First-principles data

PBEsol gives PbHfS3 (R3m) a total energy with respect to the Pm-3m structure of -112.0 meV atom⁻¹. RPA@r2SCAN predicts that KTO (Pm-3m) (started as P4mm) has a total energy with respect to the Pm-3m structure of -0.02 meV atom⁻¹. SevenNet-0 (machine-learned potential) gives cubic strontium hafnate (started as Pmmm) a total energy with respect to the Pm-3m structure of 0.00 meV atom⁻¹. LDA gives lanthanum antimonide (F-43m) (remark: doubtful: it includes the strain energy of another functional's geometry) a total energy with respect to the Pm-3m structure of 425.1 meV atom⁻¹.